Simulation summary

* reaction MoCp(CO)2(NO)* → Mo(cyclo[CCHCHCHCH])(CO)2(NO)* + H* on Mo(110) precovered with 4.6 NH per nm², surface cell area 1.75 nm²: harmonic transition-state theory on RPBE//rev-vdW-DF2 (remark: the barrier may be far too high, as the path may not begin at the reactant's lowest pose; may be too fast, as any rise to the separated fragments isn't counted) log10 of the reactive sticking probability at 300 °C, assuming no blocking by the layer 0.0